When cleavage on the (101) plane of WSi2 (space group I4/mmm) (C11b structure, cut between atomic planes 0.98 Å apart, with Si outermost on both sides) is calculated with r2SCAN, the cohesive stress at a rigid separation of 0.15 Å is 22.2 GPa, the cohesive stress at a rigid separation of 0.3 Å is 35.0 GPa, the cohesive stress at a rigid separation of 0.45 Å is 40.6 GPa, the cohesive stress at a rigid separation of 0.55 Å is 41.6 GPa, the cohesive stress at a rigid separation of 0.6 Å is 41.4 GPa and the cohesive stress at a rigid separation of 0.8 Å is 37.1 GPa.
When gaseous As(NMe2)2 is calculated with PBE0-D3(BJ), the total dipole moment is 0.79 D, the E(HOMO) is -4.64 eV, the theoretical ΔE<sub>HOMO</sub>-LUMO is 2.89 eV, the zero-point correction is 429.8 kJ mol⁻¹, the standard molar entropy at 298 K is 423 J/(mol K) and the strongest infrared absorption peak, harmonic wavenumber is 2972 cm-1.
We ran transition-state theory on r2SCAN+rVV10 on one N2 molecule in amorphous Ta2O5 (at one cell's bottleneck, centred 2.17 Å from the nearest atom of the undisturbed glass, closest contact N to O 2.43 Å) (remark: not checked against measurements; a learned potential made the glass; what the saddle joins is unconfirmed; the top is approximate, as no saddle converged; uncertain by an order of magnitude or more; a real film may be far more permeable) and found that its log10(P in mol/m/s/Pa) for the given cell, dilute-gas regime, 25 °C is -60.1, its log10(P in mol/m/s/Pa) for the given cell, dilute-gas regime, 200 °C is -43.6 and its log10(P in mol/m/s/Pa) for the given cell, dilute-gas regime, 400 °C is -35.2.
When [010](001) slip in TiSi<sub>2</sub> (space group #70) (cut between planes with d = 2.13 Å, axes chosen so that c > a > b) is calculated with LDA on r2SCAN geometries (remark: not checked against measurements), the unstable stacking fault energy γ<sub>usf</sub> with relaxation only normal to the slip plane is 2080 mJ/m².
We ran rev-vdW-DF2//r2SCAN+rVV10 on XeF<sub>2</sub>-adsorbed hydroxylated m-ZrO<sub>2</sub> (-111) surface, 4.5 bridging OH groups/nm² (coverage 0.75 per nm², reacted: split into Xe (unbound) and 2 × F (on Zr), 2 Xe-F bonds opened) (remark: not checked against measurements; other products may be lower) and found that its E<sub>ads</sub> for reactive adsorption from the gas phase (negative if exothermic) is -2.83 eV.
We ran ωB97M-V/SMD//B3LYP-D4 on the aqueous cleavage of the Si-O bond of Si(OSi(OH)3)2(OH)-OSi(OH)3 (a cluster model of SiO2) by acid hydrolysis with H3O⁺ (3 additional explicit H₂O, etchant at 1 mol L⁻¹, associative reaction path) (remark: this method missed its lab check; probably too high, as the hydronium must stay beside the bond) and found that its electronic energy ΔE of the product complex referenced to the free reactants is -30.3 kJ mol⁻¹.
When an O atom (bonded to 2 In and 1 Ga at 1.83 to 2.13 Å) in amorphous InGaZnO4 of low density (5.24 g/cm³) (defect-free, quenched sample 4) is calculated with r2SCAN with semicore states (remark: such values missed their lab check; a learned potential made the glass), the ¹⁷O quadrupolar coupling constant C_Q is 5.13 MHz.
We ran r2SCAN+rVV10 on vacancy-compensated Er-doped Hf<sub>0.5</sub>Zr<sub>0.5</sub>O<sub>2</sub> (monoclinic, P21/c) with 6.25% Er on cation sites and 1.56% vacancies on O sites (coherent with the (001) plane of the polar phase at 0% biaxial strain, in its own most stable orientation, one SQS supercell (Hf<sub>15</sub>Zr<sub>15</sub>Er<sub>2</sub>O<sub>63</sub>)) and found that its Z*(Er), mean is 3.87 e, its Z*(Hf), mean is 5.14 e, its Z*(Zr), mean is 5.22 e and its Z*(O), mean is -2.59 e.
We ran PBEsol on a random distribution of Ru on the Rh sublattice of RhAl (space group #221) (c = 11.8/100 per lattice site, or 24% relative to Rh sites only) and found that its d<sub>min</sub>(Ru–Ru) is 2.98 angstrom, its shortest Ru–Rh distance is 2.95 angstrom, its shortest Ru–Al distance is 2.52 angstrom, its d<sub>min</sub>(Rh–Rh) is 2.93 angstrom, its shortest Rh–Al distance is 2.53 angstrom and its d<sub>min</sub>(Al–Al) is 2.86 angstrom.
We ran one-shot HSE06 on r2SCAN+rVV10 orbitals and geometries on an m-Hf<sub>0.5</sub>Zr<sub>0.5</sub>O<sub>2</sub> (010) slab in vacuum (P21/c, 6 cation layers) (interleaved Hf and Zr planes, top and bottom surfaces each with 2 NH<sub>3</sub> adsorbed per 27 Å² cell) (remark: not checked against measurements) and found that its surface energy σ (mean of both faces, relative to the crystal and free NH3 at 0 K) is 0.79 J/m2, its E − E<sub>ref</sub> (ref.: bulk monoclinic P21/c with isolated NH<sub>3</sub> at 0 K) is 217.1 meV per cation and its E<sub>ads</sub> per NH<sub>3</sub> on the clean slab (negative if exothermic) is -0.472 eV.
When the reaction Ru(dmpd)* + O* → Ru* + CH3C(CH2)CHC(CH2)(CH3)O* on Ru(10-15) (dmpd: 2,4-dimethylpentadienyl) is calculated with harmonic transition-state theory on RPBE//rev-vdW-DF2 (remark: a much lower path may exist; an earlier saddle may be higher), the log10 of the site-normalized forward rate constant in s⁻¹ at unit coverages, 200 °C is -13.0, the log10 of the site-normalized forward rate constant in s⁻¹ at unit coverages, 300 °C is -8.5, the log10 of the site-normalized forward rate constant in s⁻¹ at unit coverages, 400 °C is -5.4 and the log10 of the reverse reaction rate per site in s⁻¹ at unit coverages and 300 °C is 6.5.
When the gas-phase reaction BH2N(C(CH3)(NCH(CH3)2))(CH(CH3)2) → CH3CH(CH3)NC(CH3)NC(CH3)CH3 + BH3 is calculated with transition-state theory on ωB97M(2)//PBE0-D3(BJ) with Lindemann falloff (remark: the same calculation in ωB97M-V missed its lab check on main-group rates; the saddle lies below the separated products), the log10 of an upper bound on the rate constant in s⁻¹ at 300 °C, in 100 Pa of N<sub>2</sub> is -3.0.
We ran PBEsol (partly with r2SCAN force constants) + T-matrix and Boltzmann transport on Ti on Ga's site in β-Ga2O3 (space group C2/m) (octahedral Ga site, charge +1, no free-carrier scattering, 1e20 defects/cm³) (remark: the same calculation in r2SCAN missed its lab check on dopants that give free carriers; the defect's scattering is probably a little low; the change in the bonds probably reaches beyond the atoms calculated) and found that its mean phonon-defect scattering rate τ⁻¹ at a frequency of 1.5 THz is 0.39 ns⁻¹, its mean phonon-defect scattering rate τ⁻¹ at a frequency of 2 THz is 1.8 ns⁻¹, its mean phonon-defect scattering rate τ⁻¹ at a frequency of 3 THz is 10 ns⁻¹, its mean phonon-defect scattering rate τ⁻¹ at a frequency of 4 THz is 29 ns⁻¹ and its mean phonon-defect scattering rate τ⁻¹ at a frequency of 6 THz is 32 ns⁻¹.
When the reaction MoOCl3* + H2 → MoHCl3(OH)* on amorphous Al<sub>2</sub>O<sub>3</sub> with 7.2 OH per nm² plus the O-MoOCl<sub>3</sub>* groups left by O-H* + MoOCl<sub>4</sub> → O-MoOCl<sub>3</sub>* + HCl (supercell area of 1.11 nm²) is calculated with rev-vdW-DF2//r2SCAN+rVV10 (remark: not checked against measurements; one patch of a glass that a learned potential made; the slab has a lower form), the surface reaction barrier starting from the adsorbed state is 1.92 eV, the ΔE<sub>TS</sub> (vs. separated reactants) is 1.82 eV and the adsorbed-product state energy with respect to the isolated reactants (with annealing of the surface) is 0.43 eV.
When the aqueous cleavage of the Si-H bond of SiH(SiH3)2-H (a cluster model of silicon) by water (3 further explicit waters, in pure water, associative path) is calculated with DLPNO-CCSD(T)/CBS//B3LYP-D4 plus ωB97M-V/SMD solvation (remark: this method missed its lab check; the change with temperature is unreliable), the log10 of the Eyring rate constant per bond (s⁻¹) in pure water at 80 °C is -10.0 and the log10 of the Eyring rate constant per bond (s⁻¹) in pure water at 160 °C is -7.3.
When the aqueous SiH(SiH<sub>3</sub>)<sub>2</sub>–Cl + H2O reaction (Si–Cl cleavage, cluster model of Si following a halogen etch) (associative pathway in pure water, 3 extra explicit H2O) is calculated with PBE0-D3(BJ)/SMD//B3LYP-D4 (remark: this method missed its lab check; the change with temperature is unreliable; rough, as its top isn't a saddle), the log10 of the Eyring rate constant per bond (s⁻¹) in pure water at 80 °C is 7.3 and the log10 of the Eyring rate constant per bond (s⁻¹) in pure water at 160 °C is 7.1.